Formula & System & Method & Remark & Result \\
\hline
acac* + O* → CH3C(O)CC(CH3)O* + OH* on the Ir(211) surface & acac: acetylacetonate & r²SCAN+rVV10//rev-vdW-DF2 & not checked against measurements & reaction energy for separately adsorbed reactants and products -0.12 eV \\
amorphous organosilicate dielectric (SiCOH) averaging 0.33 methyl groups per silicon atom (simulated as Si30C10O55H30) & reaction Si-CH3 + NH3 → Si-NH2 + CH4 of one molecule with one Si-CH3 bond, site-averaged over 3 representative bonds & PBE0-D3(BJ) on r²SCAN+rVV10 geometries & the same calculation in r2SCAN+rVV10 missed its lab check on reaction energies; the glass is a bond-switching model & reaction energy ΔE (from the isolated molecule and bare glass, byproduct released as gas, negative if favorable) -0.60 eV \\
amorphous TiO2 with 4.1 OH per nm² & reaction O-H* + HfCp2Cl2 → O-Hf(C5H5)Cl2* + CpH (with further changes of bonds; HfCp2Cl2 = dichlorobis(cyclopentadienyl)hafnium), 1.46 nm² cell & rev-vdW-DF2//r²SCAN+rVV10 & not checked against measurements; one patch of a glass that a learned potential made; other bonds change too & reaction energy to the fully separated products, referenced to the separated reactants -0.75 eV; E_des of the gaseous product 0.06 eV \\
CH3NH(a) → CH3N(a) + H(a) on the (110) face of CsCl-prototype RuSi terminated by both Ru and Si & - & r²SCAN+rVV10//rev-vdW-DF2 & not checked against measurements & reaction energy for separately adsorbed reactants and products -0.22 eV \\
reaction cyclo[C(CH3)CH2CH2CH2CH2]* → cyclo[C(CH3)CH2CH2CH2CH]* + H* on Si-terminated ZrSi2(021) (axes c < a < b) & - & optB88-vdW//rev-vdW-DF2 & not checked against measurements & reaction energy for separately adsorbed reactants and products 0.06 eV \\
decomposition of adsorbed CCC to adsorbed C2 and adsorbed atomic carbon on the Mo(321) surface & - & RPBE//rev-vdW-DF2 & not checked against measurements & reaction energy for separately adsorbed reactants and products -0.48 eV \\
elementary step CH2NC* → CH2* + CN* on Ni-terminated δ-phase Ni2Si(100) (b < a < c setting) & - & rev-vdW-DF2 & not checked against measurements & reaction energy for separately adsorbed reactants and products -0.30 eV \\
Hf2Si2O5N2 glass & reaction Si-O + H2O → Si-OH + H-O of one molecule with one Si-O bond, at a representative 1.59 Å Si–O bond, attacked Si coordinated by 4 O, leaving O by 1 Si and 1 Hf, Si–O–Hf angle 129° & rev-vdW-DF2 on r²SCAN+rVV10 geometries & the same calculation in r2SCAN+rVV10 missed its lab check on reaction energies; a learned potential made the glass; other bonds change too; the search is unsure in glasses with a metal; the attacked bond doesn't fully break & reaction energy ΔE referenced to the isolated molecule and the bare glass, negative if favorable 0.15 eV \\
dissociation of adsorbed OC(O)C(O)O into adsorbed OC(O)CO and O on Cu(111) & - & r²SCAN+rVV10//rev-vdW-DF2 & not checked against measurements & reaction energy for separately adsorbed reactants and products 0.92 eV \\
amorphous Al2O3 with 7.2 OH/nm² & reaction O-H* + Hf(MeCp)2Me(OMe) → O-Hf(MeCp)2(OMe)* + CH4 (Hf(MeCp)2Me(OMe) = methoxo(methyl)bis(methylcyclopentadienyl)hafnium), 2.22 nm² supercell & ωB97M-V//r²SCAN+rVV10 & not checked against measurements; one patch of a glass that a learned potential made; the slab has a lower form & ΔE_r for forming the adsorbed products from the non-interacting reactants -2.71 eV; reaction energy to the fully separated products, referenced to the separated reactants -2.41 eV; E_des of the gaseous product 0.30 eV \\
the reaction SiH2* → SiH* + H* on Si-terminated hexagonal MoSi2(10-11) & - & optB88-vdW//rev-vdW-DF2 & not checked against measurements & reaction energy for separately adsorbed reactants and products -0.54 eV \\
CH3N(CH3)CHCN(CH3)CH3 + O → CH3N(CH2)CHCN(CH3)CH3 + OH reaction with all species adsorbed on Co(0001) & - & rev-vdW-DF2 & not checked against measurements & reaction energy for separately adsorbed reactants and products 0.17 eV \\
amorphous carbon-doped silicon oxide (SiCOH) with a methyl/Si molar ratio of two thirds (represented by Si27C18O45H54) & reaction Si-CH3 + HCl → Si-Cl + CH4 of one molecule with one Si-CH3 bond, scission of a representative 1.85 Å bond, with 3 O and 1 C around the attacked silicon and 3 H and 1 Si around the leaving carbon, whose other bonds lie 108°, 112° and 113° from it & PBE0-D3(BJ) on r²SCAN+rVV10 geometries & the same calculation in r2SCAN+rVV10 missed its lab check on reaction energies; the glass is a bond-switching model & reaction energy ΔE (from the isolated molecule and bare glass, byproduct released as gas, negative if favorable) -1.03 eV \\
clean Si(001)-2×1 & reaction AsH2C(CH3)3(g) → AsHC(CH3)3* + H* (dissociative adsorption; AsHC(CH3)3 goes to the Si atom and H to the Ge atom) at neighbouring atoms of two dimers in one row (bare Si and bare Ge), 2.36 nm² cell & HSE06-D3(BJ)//r²SCAN+rVV10 & not checked against measurements; a state with two lone dangling bonds may have a lower, spin-polarized form & reaction energy with the separated reactants as the zero of energy, to the product -2.13 eV \\
the reaction Mo(NH3)Br3* → Mo(HBr)(NH2)Br2* on Mo/N-terminated β-Mo2N(001) & - & r²SCAN+rVV10//rev-vdW-DF2 & this method puts whole depositions too far uphill; may include the slab's own magnetism & reaction energy for separately adsorbed reactants and products 1.60 eV \\
reaction Rh(cod)* → Rh(cyclo[CH2CH2CHCHCH2CHCHCH])* + H* on Rh(211) & cod: 1,5-cyclooctadiene & RPBE//rev-vdW-DF2 & this method puts whole depositions too far uphill & reaction energy for separately adsorbed reactants and products -0.01 eV \\
amorphous Ta2O5 with 4.7 OH/nm² & reaction O-H* + Hf(NMe2)4 → O-Hf(NMe2)3* + HNMe2 (Hf(NMe2)4 = tetrakis(dimethylamido)hafnium) at a full inhibitor layer of butanethiol (bound by BuSH + OH* → C4H9S* + H2O; 3.1 per nm²), 1.27 nm² supercell & r²SCAN+rVV10 & not checked against measurements; one patch of a glass that a learned potential made; the slab has a lower form & ΔE_r for forming the adsorbed products from the non-interacting reactants -1.83 eV; reaction energy to the fully separated products, referenced to the separated reactants -1.38 eV \\
the reaction CH3C(C)CHC(CH3)CH2O* → CH3C(C)CHC(CH3)CHO* + H* on Ru(10-11) & - & rev-vdW-DF2 & not checked against measurements & reaction energy for separately adsorbed reactants and products -0.79 eV \\
a-SiBCN (8 at.% H, Si28B24N54C8H10 supercell) & reaction Si-N + NH3 → Si-NH2 + H-N of one molecule with one Si-N bond, single representative site, d(Si–N) = 1.67 Å, attacked Si coordination: 3 N + 1 C, leaving N coordination: 3 Si, ∠Si–N–Si = 124° and 140° to the breaking bond & r²SCAN on r²SCAN+rVV10 geometries & the same calculation in r2SCAN+rVV10 missed its lab check on reaction energies; the glass is a bond-switching model; other bonds change too; this glass's gap and easiest reactions may be those of defects; the attacked bond doesn't fully break & reaction energy ΔE referenced to the isolated molecule and the bare glass, negative if favorable 2.98 eV \\
Si(100)-(2×1), with one H on each dimer atom & reaction pyridine → C5H5N* (in which the surface's Si-Si bond parts), 1.18 nm² cell & optB88-vdW//r²SCAN+rVV10 & not checked against measurements & ΔE_r for forming the adsorbed products from the non-interacting reactants -0.19 eV \\
dissociation of BH2N(C(CH3)(NCH3))(CH3)* into BHN(C(CH3)(NCH3))(CH3)* and H* on Ni(111) & - & r²SCAN+rVV10//rev-vdW-DF2 & not checked against measurements & reaction energy for separately adsorbed reactants and products 0.07 eV \\
clean (110) facet of W & reaction TaCl5 → TaCl4* + Cl* at a full inhibitor layer of butanethiol (bound by BuSH → C4H9* + S* + ½ H2; 2.7 per nm²), 1.48 nm² supercell & r²SCAN+rVV10 & not checked against measurements; other bonds change too; the inhibitors move aside, over an unknown barrier & ΔE_r for forming the adsorbed products from the non-interacting reactants -1.17 eV \\
low-cristobalite SiO2(101) with 4.9 single silanol groups per square nanometre & reaction O-SiMe3* + Hf(NEtMe)4 → O-Hf(NEtMe)3* + SiMe3(NEtMe) (inhibitor's displacement; following O-H* + SiMe3(NMe2) → O-SiMe3* + HNMe2; the grafted Si is bonded to one O of the surface), 1.63 nm² surface cell & rev-vdW-DF2//r²SCAN+rVV10 & not checked against measurements; other bonds change too & reaction energy with both reactants and products at infinite separation -1.72 eV; product-complex energy relative to the separated reactants (products adsorbed, not yet desorbed) -0.67 eV \\
the reaction Ti(N(CH3)2)2(NH3)Cl* → Ti(N(CH3)2)2(NH2)Cl* + H* on N/Ti-terminated TiN(100) & - & optB88-vdW//rev-vdW-DF2 & this method puts whole depositions too far uphill & reaction energy for separately adsorbed reactants and products -0.74 eV \\